Computed values

1. LaY$_{2}$GaO$_{6}$ (P1, triclinic): DFT (r2SCAN) calculated density 5.67 g cm⁻³, decomposition energy ΔE$_{d}$ (compound minus competing phases) 31 meV per atom, cohesive energy 6.60 eV atom⁻¹
2. CaCoCrVSe6 (P1): DFT (r2SCAN) (remark: the magnetic order is undecided) maximum atomic magnetic moment μ$_{max}$ 3.18 μ_B, magnetisation μ$_{0M}$ 0.34 T, magnitude of the spin polarization at the Fermi level 100 %, ferromagnetic stabilization energy relative to the lowest competing magnetic order 1 meV per magnetic atom
3. Sc$_{7}$Zr$_{3}$S$_{12}$ (P$\bar{3}$, trigonal): r2SCAN+rVV10 E$_{f}$ -2.06 eV atom⁻¹
4. CaCdVO$_{3}$Te (P2$_{1}$, monoclinic): DFT (r2SCAN) (remark: the magnetic order is undecided) maximum atomic magnetic moment μ$_{max}$ 0.85 μ_B, magnetisation μ$_{0M}$ 0.05 T, magnitude of the spin polarization at the Fermi level 66 %, ferromagnetic stabilization energy relative to the lowest competing magnetic order -8 meV per magnetic atom
5. Ni5ZrO4(BO3)2 (Pmc21), (100) surface: DFT (r2SCAN) surface energy 1.13 J m⁻²
6. Co$_{6}$InN$_{3}$ (Cm, monoclinic): DFT (r2SCAN) V/N 11.1 Å³/atom
7. Ti$_{2}$GeO$_{3}$ (Cmc2$_{1}$, orthorhombic): r2SCAN+U V/N 13.1 Å³/atom
8. MnCo$_{2}$Ir (I$\bar{4}$m2, tetragonal): DFT (r2SCAN) calculated density 12.26 g cm⁻³, decomposition energy ΔE$_{d}$ (compound minus competing phases) 173 meV per atom, cohesive energy 5.01 eV atom⁻¹, electronic DOS g(E$_{F}$) 0.71 per eV per atom
9. (KrF$_{2}$)$_{2}$·HF (Cm, monoclinic): hybrid DFT (HSE06) calculated electronic band gap 4.98 eV
10. TaOsIr (Ama2, orthorhombic): DFT (r2SCAN) E$_{f}$ -0.28 eV atom⁻¹
11. Nd$_{2}$MgTiO$_{6}$ (P2$_{1}$/c, monoclinic): DFT (r2SCAN) E$_{f}$ -3.52 eV atom⁻¹
12. NiHfSe$_{4}$ (P$\bar{3}$m1, trigonal): r2SCAN+rVV10 V/N 21.5 Å³/atom